First-principles data

[SevenNet-0 (machine-learned potential)] BaCaHf2O6 (P4/mmm), in the unit cell of BaPbHf2O6: lowest optical-branch frequency at the BZ center (negative for an imaginary mode) = -125.2 cm⁻¹
[PBE] Ga2Ir (P4/mmm): lowest optical-branch frequency at the BZ center (negative for an imaginary mode) = 95.43 cm⁻¹
[WC] Be2Zn3S3Se2 (R3m): lowest optical-branch frequency at the BZ center (negative for an imaginary mode) = 47.42 cm⁻¹
[MACE-MPA-0 (machine-learned potential)] CaAl2HfO6 (Imm2): lowest optical-branch frequency at the BZ center (negative for an imaginary mode) = -154.4 cm⁻¹
[PBEsol] ordered Sn0.5Si0.5O2 (Cmmm), (001) biaxial strain, ε = -1%: lowest optical-branch frequency at the BZ center (negative for an imaginary mode) = 127.0 cm⁻¹
[PBEsol] CsN2 (I4/mmm): lowest optical-branch frequency at the BZ center (negative for an imaginary mode) = 152.5 cm⁻¹
[SevenNet-0 (machine-learned potential)] Ni3Sn3Bi (Cm): lowest optical-branch frequency at the BZ center (negative for an imaginary mode) = 60.90 cm⁻¹
[MACE-MPA-0 (machine-learned potential)] Ti2PtNiSi2 (P21/m): lowest optical-branch frequency at the BZ center (negative for an imaginary mode) = 96.66 cm⁻¹
[PBEsol] ordered ZnS0.5Te0.5 (P3m1), under 1.5 GPa pressure: lowest optical-branch frequency at the BZ center (negative for an imaginary mode) = 35.11 cm⁻¹
[PET-OMat-S (machine-learned potential)] Nb8Ni2SiSb (P422): lowest optical-branch frequency at the BZ center (negative for an imaginary mode) = 91.31 cm⁻¹
[PET-OMAD-S (machine-learned potential)] Ga3Li (Pm-3m), (111) biaxial strain, ε = -1.6%: lowest optical-branch frequency at the BZ center (negative for an imaginary mode) = 84.41 cm⁻¹
[PBE] CaF2-type NiSi2, uniaxial [001] strain of +3.6%: lowest optical-branch frequency at the BZ center (negative for an imaginary mode) = 279.3 cm⁻¹
[LDA] InAl2As3 (I-4m2): lowest optical-branch frequency at the BZ center (negative for an imaginary mode) = 62.12 cm⁻¹
[PBEsol] ZnGeN2 (R3m), uniaxial [0001] strain of +1%: lowest optical-branch frequency at the BZ center (negative for an imaginary mode) = 120.3 cm⁻¹
[optB88-vdW] Al2NP (P3m1): lowest optical-branch frequency at the BZ center (negative for an imaginary mode) = 153.5 cm⁻¹
[rev-vdW-DF2] α-WC: lowest optical-branch frequency at the BZ center (negative for an imaginary mode) = 587.1 cm⁻¹
[r2SCAN+rVV10] 2H-CrSe2, (0001) biaxial strain, ε = -2%: lowest optical-branch frequency at the BZ center (negative for an imaginary mode) = 25.30 cm⁻¹
[r2SCAN+D3(BJ)] YRh3C (Pm-3m), +3% [111] uniaxial strain, lateral dimensions fixed: lowest optical-branch frequency at the BZ center (negative for an imaginary mode) = 86.63 cm⁻¹
[PBEsol] Mg2LaTe3F (P-6m2), +1.6% biaxial strain in the (0001) plane: lowest optical-branch frequency at the BZ center (negative for an imaginary mode) = 63.24 cm⁻¹, average ε∞ = 8.656
[PBE] MoCo2Al (P4/mmm): lowest optical-branch frequency at the BZ center (negative for an imaginary mode) = 168.8 cm⁻¹
[rigid-ion Morse (force field)] ScAlO3 (P4/mbm): lowest optical-branch frequency at the BZ center (negative for an imaginary mode) = -136.6 cm⁻¹
[PBEsol] cubic Laves phase NaAu2, (001) biaxial strain, ε = -0.5%: lowest optical-branch frequency at the BZ center (negative for an imaginary mode) = 51.62 cm⁻¹
[SevenNet-l3i5 (machine-learned potential)] PbZnSe2 (R-3m), (0001) biaxial strain, ε = -2.4%: lowest optical-branch frequency at the BZ center (negative for an imaginary mode) = -65.45 cm⁻¹
[RPBE] RhCoAl2 (P4/mmm): lowest optical-branch frequency at the BZ center (negative for an imaginary mode) = 161.6 cm⁻¹
[LDA] Ta3Mo (P4/mmm), (001) biaxial strain, ε = -0.75%: lowest optical-branch frequency at the BZ center (negative for an imaginary mode) = 130.8 cm⁻¹
[PBE] Cd2AsCl (R-3m): lowest optical-branch frequency at the BZ center (negative for an imaginary mode) = -40.15 cm⁻¹
[PBEsol] SrMgFeH6 (F-43m): lowest optical-branch frequency at the BZ center (negative for an imaginary mode) = 134.8 cm⁻¹, average ε∞ = 5.448, directionally averaged long-wavelength refractive index = 2.334, birefringence (ne − no) = 0.000
[PBE] CuGaSiO4 (Cc): lowest optical-branch frequency at the BZ center (negative for an imaginary mode) = 83.65 cm⁻¹
[r2SCAN] ordered Sc0.75Al0.25N (P-43m), uniaxial [110] strain of -0.75%: lowest optical-branch frequency at the BZ center (negative for an imaginary mode) = 226.3 cm⁻¹
[PET-OMat-S+D3(BJ) (machine-learned potential)] ordered Sc0.8In0.2N (Immm): lowest optical-branch frequency at the BZ center (negative for an imaginary mode) = 124.5 cm⁻¹
[LDA] alpha-PbO (P4/nmm), -1% biaxial strain in the (001) plane: lowest optical-branch frequency at the BZ center (negative for an imaginary mode) = 87.51 cm⁻¹
[PBEsol] AuCuCoSn (P3m1): lowest optical-branch frequency at the BZ center (negative for an imaginary mode) = 103.3 cm⁻¹